{"formula": "intermediate of the gas-phase ligand exchange ScCp3 + AlH3 → ScHCp2 + AlH2Cp", "case": "singlet, with both the reactant and the product bonds", "xc": "r²SCAN-D4//ωB97X-D3(BJ)", "remark": "not checked against measurements", "enthalpy at 298 K relative to the separated reactants [kJ/mol]": -127.6}
{"formula": "bond scission of adsorbed NH2NH that gives NH2N* and H* on tungsten (110)", "xc": "rev-vdW-DF2", "remark": "not checked against measurements", "reaction energy (each species adsorbed separately) [eV]": -0.66}
{"formula": "V_O in a-In-Zn-O (In:Zn = 1:5)", "case": "sample average", "xc": "HSE06 (relaxed in HSE06)", "remark": "a learned potential made the glass; not checked against measurements; the RPA puts such levels lower in energy; some of its traps are shallow in r2SCAN, and may ionise in a larger cell", "transition level below conduction band (+2/0, between each charge's most stable site) [eV]": -0.31}
{"formula": "the reaction Ru(CH3NC(CH2)NCH3)* → Ru* + CH3NC(CH2)NCH3* on Ru(10-11)", "xc": "harmonic transition-state theory on rev-vdW-DF2", "remark": "this method missed its lab check on barriers", "log10 of the forward rate constant in s⁻¹ (200 °C)": 5.3, "log10 of the forward rate constant in s⁻¹ (300 °C)": 6.7, "log10 of the forward rate constant in s⁻¹ (400 °C)": 7.6, "log10 of the backward rate constant in s⁻¹ (300 °C, per site at unit coverages)": 5.1}
{"formula": "Cl⁻ formation from gas-phase SiCl by electron attachment with loss of atomic Si", "xc": "PBE0-D3(BJ)//ωB97X-D3(BJ)", "remark": "not checked against measurements", "thermochemical threshold energy at 0 K [eV]": 0.90}
{"formula": "the gas-phase dissociative electron attachment e⁻ + BCl(NMe3) → BCl⁻ + NMe3", "xc": "r²SCAN-D4//ωB97X-D3(BJ)", "remark": "not checked against measurements", "thermochemical threshold energy at 0 K [eV]": 0.43}
{"formula": "gas-phase ion-pair formation e⁻ + InH2Ph → InHPh⁺ + H⁻ + e⁻", "xc": "r²SCAN-D4//ωB97X-D3(BJ)", "remark": "not checked against measurements", "thermochemical threshold energy at 0 K [eV]": 8.44}
{"formula": "a-InGaZnO4 (low density, 5.53 g/cc)", "case": "Ga atom (bonded to 4 O; 3.93 Å from the defect) at an O vacancy (charge +2; the missing O was bonded to 2 In, 1 Ga and 1 Zn; nearest metals Ga at 2.2 Å, In at 2.3 Å, In at 2.6 Å, Zn at 3.7 Å and Zn at 3.7 Å)", "xc": "r²SCAN", "remark": "not checked against measurements; a learned potential made the glass; includes a lasting rearrangement of the glass; without the cell's charged background, about 0.2 eV higher per unit of positive charge; with the core hole its sign may differ", "initial-state Ga 1s binding-energy shift (relative to its element's mean in the defect-free film) [eV]": -0.30, "initial-state Ga 1s binding-energy shift (relative to the same atom without the defect) [eV]": -0.46}
{"formula": "polar orthorhombic (Pca21) HfO2 with Ba on 3.12% of the cation sites and compensating vacancies on 1.56% of the O sites", "case": "cell and ions relaxed to zero stress, single Hf31BaO63 SQS cell", "xc": "HSE06", "remark": "not checked against measurements", "Hill bulk modulus [GPa]": 203, "Hill shear modulus [GPa]": 109}
{"formula": "a Si dangling bond (backed by two Si and one O) near the interface of SiO2 on Si0.75Ge0.25(001) strained to Si", "case": "0.7 Å into the Si0.75Ge0.25 from interface 2, total charge 0, reaction: Si• + H2O → Si-OH + H", "xc": "LC-ωPBE", "remark": "one path at one site in one model; the released atom ends up bonded, not free; an end point may not be fully relaxed; more than one step, with one saddle converged; not checked against measurements", "reverse barrier [eV]": 1.23}
{"formula": "tetragonal Cr5B3", "sg": "I4/mcm", "case": "geometry optimized at the r²SCAN level", "xc": "HSE06 + Boltzmann transport with a constant mean free path", "remark": "the same calculation in r2SCAN missed its lab check", "apparent carrier density from the size of the mean Hall coefficient at 295 K [×10²² cm⁻³]": 3.16, "Hall mobility at 295 K per nm of mean free path [cm²/(V s)]": 2.13}
{"formula": "near-interface N vacancy in Si3N4/Si(001)", "case": "3.7 Å into the amorphous Si3N4 from interface 1, total charge +1, reaction: the N vacancy + H2 → 2 H on its cations", "xc": "HISS", "remark": "one path at one site in one model; not checked against measurements", "reaction energy (final less initial state) [eV]": -1.18}